| compound | symmetry | case | theory | result |
|---|---|---|---|---|
| Ba4SeS2Te | Pmmm | +0.5% uniaxial strain along [001] | DFT-LDA | computed minimum direct band gap 1.652 eV |
| Ru₂AlSi | Fm-3m | under uniaxial strain of +0.5% in the [110] direction | PET-OMat-S (machine-learned potential) | strain energy per atom 0.271 meV per atom; σ (uniaxial, tension positive) 1.350 GPa |
| Pb₂CdS₂Se | Cm | ε_biax = +1% in the (001) plane | r²SCAN | strain energy per atom 1.059 meV per atom; average in-plane stress (tensile positive) 0.624 GPa |
| ordered W₀.₅Mo₀.₅Pt | Pmmm | fixed WMoRh₂ cell | LDA (VWN) | density of states within about 0.2 eV of the Fermi energy 0.934 states/eV per atom |